{"formula": "Au2Cd5MgPt4", "sg": "I4/mmm, #139", "xc": "r2SCAN+SOC", "enthalpy of formation [eV per atom]": -0.38}
{"formula": "Ir2Mg", "sg": "Fd-3m, #227", "xc": "PBEsol", "enthalpy of formation [eV per atom]": -0.13}
{"formula": "In3PdPt2Zn3Zr3", "sg": "Imm2, #44", "xc": "PBEsol", "enthalpy of formation [eV per atom]": -0.55}
{"formula": "Br6Cu2Mo", "sg": "R-3, #148", "xc": "HSE06", "remark": "doubtful: it includes the strain energy of another functional's geometry", "enthalpy of formation [eV per atom]": -0.60}